RPBE ΔSCF on r²SCAN+rVV10 geometries run on adsorbate-free Cu(111), O atom (bonded to Mo) of intact adsorbed MoOCl4, adsorbate coverage of 1.14 per nm² (remark: its lab check passed, but had no case like this; at best metastable, as a reacted form is lower; a charge-transfer final state, so the main line may lie higher) finished: Fermi-referenced O 1s XPS binding energy calibrated to a single measured peak = 530.92 eV
HSE06 ΔSCF on r²SCAN+rVV10 geometries run on hydroxyl-covered monoclinic HfO2(-111) with OH densities of 2.3 nm⁻² (terminal) and 2.3 nm⁻² (bridging), surface O atom (bonded to H and Hf, and to Ga of the adsorbate; accepting an H bond from O; 0.1 Å above the adsorbate-free surface's top heavy atom) beside intact adsorbed GaEt3, adsorbate coverage of 0.76 per nm² (remark: its lab check passed, but had no case like this) finished: O 1s BE (vs. E_vac of the adsorbate-free surface, one-point calibration to experiment) = 536.44 eV, O 1s binding energy shift relative to the substrate peak = 1.25 eV
r²SCAN ΔSCF on r²SCAN+rVV10 geometries run on dehydrated a-SiO2 surface carrying free OH groups (1.4 per nm²) alongside strained, exposed Si atoms, O atom (bonded to C, and to Si of the surface) of intact adsorbed benzaldehyde, adsorbate coverage of 0.69 per nm² (remark: its lab check passed, but had no case like this; one small patch, and a learned potential made the glass; the surface is metastable, as it has a lower form; at best metastable, as a reacted form is lower) finished: O 1s BE (vs. E_vac of the adsorbate-free surface, one-point calibration to experiment) = 539.35 eV, O 1s binding energy shift relative to the substrate peak = 1.18 eV, ΔBE_initial(O 1s) vs. substrate peak = 1.83 eV, final-state component of the O 1s CLS (referenced to the substrate line) = -0.65 eV
r²SCAN ΔSCF on r²SCAN+rVV10 geometries run on hydroxylated α-Al2O3(0001), with 15.3 bridging OH per nm², surface O atom (bonded to H and 2 Al, and to Al of the adsorbate; donating 2 H bonds to O; 0.1 Å above the adsorbate-free surface's top heavy atom) beside the adsorbed product of the step O-AlMe2* + H2O → O-AlMe(OH)* + CH4 (earlier: AlMe3 monomer binds at O-H and loses Me as CH4), coverage 0.73 per nm² (remark: its lab check passed, but had no case like this; the product may have lower forms) finished: O 1s BE (vs. E_vac of the adsorbate-free surface, one-point calibration to experiment) = 536.22 eV, O 1s binding energy shift relative to the substrate peak = 1.98 eV, ΔBE_initial(O 1s) vs. substrate peak = 1.36 eV, final-state component of the O 1s CLS (referenced to the substrate line) = 0.62 eV
PBEsol ΔSCF on r²SCAN+rVV10 geometries run on hydroxyl-covered monoclinic ZrO2(-111) with a bridging OH density of 4.5 × 10¹⁴ cm⁻², surface O atom (bonded to Zr, and to Zr of the adsorbate; accepting an H bond from O; 0.3 Å above the adsorbate-free surface's top heavy atom) beside the adsorbed product of the step O-Zr(C5H5)(NMe2)2* + H2O → O-Zr(C5H5)(NMe2)(OH)* + HNMe2 (earlier: ZrCp(NMe2)3 binds at O-H and loses NMe2 as HNMe2), adsorbate coverage of 0.75 per nm² (remark: its lab check passed, but had no case like this; the product may have lower forms) finished: O 1s BE (vs. E_vac of the adsorbate-free surface, one-point calibration to experiment) = 534.49 eV, O 1s binding energy shift relative to the substrate peak = -0.34 eV
PBEsol ΔSCF on r²SCAN+rVV10 geometries run on bare a-InGaZnO4 surface, O atom (bonded to C and Al, and to Zn of the surface) of intact adsorbed AlMe2(OiPr), adsorbate coverage of 0.86 per nm² (remark: its lab check passed, but had no case like this; one small patch, and a learned potential made the glass) finished: O 1s BE (vs. E_vac of the adsorbate-free surface, one-point calibration to experiment) = 537.35 eV, O 1s binding energy shift relative to the substrate peak = 1.26 eV
RPBE ΔSCF on r²SCAN+rVV10 geometries run on Ru(0001) surface with a monolayer of hydrogen adsorbed at fcc hollow sites, O atom (bonded to 3 Ru of the surface) of adsorbed atomic O, adsorbate coverage of 0.99 per nm² (remark: at best metastable, as a reacted form is lower; a bond of the surface opens) finished: Fermi-referenced O 1s XPS binding energy calibrated to a single measured peak = 530.09 eV
PBEsol ΔSCF on r²SCAN geometries run on monoclinic HfO2(010) sandwiched between W(110) electrodes with 5.6 additional O atoms/nm², O atom (bonded to 2 Hf at 2.00 to 2.06 Å and 1 W at 2.01 Å; 1.9 Å into the monoclinic HfO2(010) from the electrode's outer plane) in a stack (remark: atoms' shifts narrowly missed their lab check; one small model of the interface; the oxide's binding energies are probably too high) finished: XPS binding energy of O 1s with respect to the Fermi level, calibrated to a single experimental line = 530.62 eV
PBEsol ΔSCF on r²SCAN+rVV10 geometries run on (110) surface of molybdenum with a 2×1 superstructure of oxygen in threefold hollows at half-monolayer coverage, surface O atom (bonded to 3 Mo, and to Zr of the adsorbate; 0.1 Å above the adsorbate-free surface's top heavy atom; one of 2 alike) beside reacted ZrCp(NMe2)3 (split into C9H17N2Zr (on Mo and O) and C2H6N (on Mo)), adsorbate coverage of 0.89 per nm² (remark: its lab check passed, but had no case like this; other products may be lower) finished: Fermi-referenced O 1s XPS binding energy calibrated to a single measured peak = 530.97 eV
PBEsol ΔSCF on r²SCAN+rVV10 geometries run on p(2×2)-O/Ir(111) (0.25 ML, fcc hollow), O atom (bonded to H and O, and to Ir of the surface; donating an H bond to O) of intact adsorbed H2O2, adsorbate coverage of 0.98 per nm² (remark: at best metastable, as a reacted form is lower) finished: Fermi-referenced O 1s XPS binding energy calibrated to a single measured peak = 533.21 eV
r²SCAN ΔSCF on r²SCAN+rVV10 geometries run on bare rutile SnO2(110), O atom (in ClMoO2; bonded to Mo, and to Sn of the surface) of the adsorbed product of the step MoO2Cl2 → MoO2Cl* + Cl*, coverage 0.78 per nm² (remark: its lab check passed, but had no case like this; the product may have lower forms; less sure, as electrons probably drifted into a level that the hole pulls down) finished: O 1s BE (vs. E_vac of the adsorbate-free surface, one-point calibration to experiment) = 537.18 eV, O 1s binding energy shift relative to the substrate peak = 0.24 eV, final-state component of the O 1s CLS (referenced to the substrate line) = -0.37 eV
LAK ΔSCF on r²SCAN geometries run on TiN(001)/a-HfO2/a-SiO2/TiN(001) with 1.7 nm⁻² of excess O, added O atom (bonded to 1 Ti at 1.70 Å and 1 Si at 1.81 Å with an angle of 160°; 2.0 Å into the amorphous SiO2 from the electrode's outer plane) at interstitial O (2.0 Å into the amorphous SiO2 from the electrode's outer plane) in a stack (remark: atoms' shifts narrowly missed their lab check; one small model of the interface; the oxide's binding energies are probably too high) finished: XPS binding energy of O 1s with respect to the Fermi level, calibrated to a single experimental line = 529.60 eV